Computed values

crystal  symmetry  case  method  remark  result
NbSn3S8  -  Ta_{Nb} defect in a sheet, 1 in every 4 substituted  HSE12  doubtful: this k-mesh is coarse for a metal  WF 5.76 eV
Zr5Ni3  P-4m2  -  vdW-DF3-opt1  -  density of states within about 0.4 eV of the Fermi energy 1.023 states/eV per atom
La7Bi2SbN2  I4/mmm  neutral v_{La} defect (site 1 of 3), 24 atoms per supercell, pure elements as reference  DFT (r2SCAN)  -  E_f 0.33 eV
MgHgSe2(110)  I-42d  film thickness 8.5 Å  TASK  -  E_vac − E_VBM 6.14 eV